[PET-MAD-S 1.6 (machine-learned potential)] monoclinic Mg2Hg2SeTe3 [Pm]: Debye temperature (elastic) = 154.9 K
[SevenNet-0 (machine-learned potential)] monoclinic Sr4Li4Cu3AgO8 [Pm]: bulk elastic modulus = 60 GPa
[PBEsol] Sc2PdSi2, thin (100)-oriented layer, about 13 Å thick (on the ordered crystal's own axes), with Mg for the outermost Sc: computed band-gap energy = 0.00 eV
[r2SCAN+D3(BJ)] monoclinic Au3In4 [C2/m], neutral native gold interstitial, 28-atom cell, Au-rich (remark: doubtful: it includes the strain energy of another functional's geometry): ΔE_f = 0.16 eV
[HSE12s] Ti2VO6 [Pnnm], (100) surface, 4.7 Å film (remark: doubtful: this k-mesh is coarse for a metal): ionisation energy = 7.89 eV
[r2SCAN] rhombohedral Co2AgCu4 [R3m]: a-axis length = 2.576 Å, c = 44.90 Å
[r2SCAN] orthorhombic Mo6Ag(010) [Fmmm], 4.4 Å film: average nearest-neighbour interatomic distance = 2.550 Å, extent of the slab's atomic coordinates along the surface normal = 2.504 Å, minimum nearest-neighbour distance = 2.376 Å
[r2SCAN+SOC] rhombohedral Zr2GaN(11-20) [R3m], 8.1 Å film: electron work function = 2.99 eV
[PBEsol+DMFT] tetragonal Cr4AgZnSe8 [I-4m2]: maximum PM-phase persistent d-shell moment = 3.282 μB, max. instantaneous d moment = 3.497 μB
[PET-OMat-S (machine-learned potential)] trigonal PdNi3GeSi(11-20) [P3m1], 7.9 Å film: specific surface energy = 1.35 J m⁻²
[PBEsol] triclinic Nb7B6S [P-1], far pair: mean density of states in a window of roughly ±0.4 eV centred on E_F = 0.376 states/eV per atom
[HSE06] monoclinic Sr2ScZrO6 [P21/c], neutral vacancy on the zirconium sublattice, 40-atom cell, from the pure elements (remark: doubtful: it includes the strain energy of another functional's geometry): ΔE_f = 20.66 eV
[r2SCAN] rhombohedral Si7CGe6 [R3], neutral interstitial fluorine, 28-atom cell, from the pure elements: ΔE_f = -1.67 eV
[LDA] rhombohedral V3Cr3Ge2(10-10) [R32], 9.4 Å film: electron work function = 4.32 eV
[HISS] orthorhombic P4N6O(010) [Pnnm], 6.9 Å film: E_vac − E_CBM = 3.62 eV
[PBEsol] tetragonal Ir3Co4Pt(110) [P4mm], 9.3 Å film: mean density of states in a window of roughly ±0.2 eV centred on E_F = 1.494 states/eV per atom, spin polarisation in the vicinity of the Fermi level = -16.39 %, maximum site-projected spin moment = 1.858 μB
[optB88-vdW] orthorhombic Hf3Se [Cmcm], zirconium substituting for hafnium (15-fold site), 1 in 18: mean density of states in a window of roughly ±0.4 eV centred on E_F = 0.646 states/eV per atom
[HSEsol] tetragonal Ba2MgAg3Sn4 [P-4m2]: mean density of states in a window of roughly ±0.4 eV centred on E_F = 0.366 states/eV per atom
[HSE12s] monoclinic Co3PtNi2(100) [C2/m], 11.4 Å film (remark: doubtful: it includes the strain energy of another functional's geometry): specific surface energy = 1.44 J m⁻²
[PBEsol] rhombohedral SrNiCu2 [R-3m]: bulk elastic modulus = 70 GPa
[PBEsol] tetragonal Fe2Pt2Ni3 [I4/mmm]: computed band-gap energy = 0.00 eV
[HSE06] B1 AlN, zinc substituting for aluminum, 1 in 16: computed largest spacing between adjacent energy levels near the Fermi level = 5.537 eV, computed electronic gap between occupied and empty levels = 0.000 eV, maximum site-projected spin moment = 0.061 μB [expt.: undoped AlN (P63mc): band gap = 6.1 eV]
[PBEsol] LaRhAsF [P4/nmm]: cell volume per atom = 17.3 Å3/atom
[TM] rhombohedral As2SSe2 [R-3m]: average electron effective mass = 0.15 m₀
[MGGAC] Pd2Te3 [R-3m], neutral Te-on-Pd antisite, 35-atom cell: mean density of states in a window of roughly ±0.4 eV centred on E_F = 0.512 states/eV per atom
[HSE06] Y7ScO12 [Pm]: computed band-gap energy = 4.37 eV
[PBEsol] monoclinic Ta3WCu4Al4 [Cm], titanium substituting for tantalum (next to 7 Al, 5 Cu, 1 Ta and 3 W), 1 in 9: mean density of states in a window of roughly ±0.4 eV centred on E_F = 0.478 states/eV per atom
[CAM-B3LYP] triclinic KAuI4O12 [P1], tin substituting for iodine (site 3 of 4), 8.33% Sn (remark: doubtful): computed largest spacing between adjacent energy levels near the Fermi level = 3.859 eV
[DD-PBE0] rhombohedral Cs3TeO3F3 [R3]: computed largest spacing between adjacent energy levels near the Fermi level = 7.077 eV, computed electronic gap between occupied and empty levels = 7.077 eV
[PBEsol] PdNi4, thin (110)-oriented layer, about 9 Å thick ({100} on the underlying cubic axes), with Fe for the outermost Pd: average nearest-neighbour interatomic distance = 2.397 Å, thickness t measured between outermost atomic centres = 7.253 Å, nearest-neighbor distance between a substituted site and the rest of the film = 2.483 Å
[BLYP] Zr2InAl [I-4m2], (100) surface, 4.1 Å film: electron work function = 3.45 eV
[HSE06] RhNi3 [I4/mmm], (100) surface, 7.1 Å film (remark: doubtful: the cells may be in different spin or electronic states, so their differences needn't come from the stated change): mean density of states in a window of roughly ±0.2 eV centred on E_F = 0.232 states/eV per atom, spin polarisation in the vicinity of the Fermi level = -1.56 %, maximum site-projected spin moment = 1.161 μB